## Bi₂Se₆Sr₃ in #166
r2SCAN+SOC results
spin splitting of the valence band: 0.00 meV
spin-splitting parameter α of the valence band: 0.00 eV Å
conduction-band spin splitting: 0.00 meV
conduction-band spin-splitting coefficient α: 0.00 eV Å

## RhRuSnTi in #216
r2SCAN meta-GGA results
N_3d(EF) of Ti in states/(eV·Ti atom): 0.58
N_4d(EF) of Ru in states/(eV·Ru atom): 0.48
N_4d(EF) of Rh in states/(eV·Rh atom): 0.45
N_5s(EF) of Sn in states/(eV·Sn atom): 0.022
N_5p(EF) of Sn in states/(eV·Sn atom): 0.24

## KPSr in #62
r2SCAN+SOC results
spin splitting of the valence band: 0.00 meV
spin-splitting parameter α of the valence band: 0.00 eV Å
conduction-band spin splitting: 0.00 meV
conduction-band spin-splitting coefficient α: 0.00 eV Å

## La4FeZn in C2/c
r2SCAN meta-GGA results
worst-axis ρ0λ: 33.6 ×10⁻¹⁶ Ω m²
transport spin polarization Pt: 1 %

## K2Ni2(SO4)3 in P213
r2SCAN+U results
computed direct gap Eg^dir: 4.25 eV

## LaNi4Al in P-6m2
r2SCAN meta-GGA results
average partial charge on lanthanum by Bader partitioning: 1.39 e
average partial charge on nickel by Bader partitioning: -0.71 e
average partial charge on aluminum by Bader partitioning: 1.45 e

## CaO₈P₂Sn in #12
r2SCAN meta-GGA results
valence-band separation Ev1 − Ev2: 0.33 eV

## AgCr₃O₉ in #20
r2SCAN+U results
main component Vzz of the EFG tensor at Ag: 4.20 ×10²¹ V/m²
EFG asymmetry parameter η at the Ag site: 0.24

## CaSb₃Zn₃ in #176
r2SCAN+rVV10 results
reflectance (λ = 450 nm): 42 %
reflectance (λ = 550 nm): 37 %
reflectance (λ = 633 nm): 32 %
reflectance (λ = 650 nm): 31 %

## Au₃PtSr₂ in #25
r2SCAN meta-GGA results
ε2 at 0.5 eV excluding the intraband (Drude) term: 20
ε2 at 0.75 eV excluding the intraband (Drude) term: 8.1
ε2 at 1 eV excluding the intraband (Drude) term: 5.6
ε2 at 1.25 eV excluding the intraband (Drude) term: 7.1
ε2 at 1.5 eV excluding the intraband (Drude) term: 9.9
ε2 at 2 eV excluding the intraband (Drude) term: 9.8

## Ag₄Al₃Sr₂ in #69
r2SCAN meta-GGA results
distance between nearest aluminum atoms: 2.76 Å
Ag–Al nearest-neighbor distance: 2.78 Å
Sr–Ag nearest-neighbor distance: 3.20 Å

## GeHfV in #129
r2SCAN meta-GGA results
N(EF): 0.40 per eV per atom